Calculated properties

When Tc2Br8F (space group P-1) is calculated with r2SCAN+rVV10, the mean Bader charge (Tc) is 1.54 e, the mean Bader charge (Br) is -0.30 e and the mean Bader charge (F) is -0.69 e.
We ran r2SCAN on W2IrPt (space group Pmm2, no. 25) and found that its colour CIELAB (L*) is 77, its colour CIELAB (a*) is -1, its colour CIELAB (b*) is -2 and its colour CIELAB (C*) is 2.
We ran r2SCAN on Nd2InGe2 (space group P4/mbm) and found that its interband ε2 (0.5 eV) is 28, its interband ε2 (0.75 eV) is 22, its interband ε2 (1 eV) is 26, its interband ε2 (1.25 eV) is 28, its interband ε2 (1.5 eV) is 25 and its interband ε2 (2 eV) is 25.
We ran r2SCAN on Li8TaNb7O24 (space group R3, no. 146) and found that its shear modulus is 70.3 GPa, its Young's modulus is 176 GPa, its Poisson ratio is 0.25, its density is 4.99 g/cm³, its hydrostatic bulk modulus is 118 GPa and its universal anisotropy index is 0.13.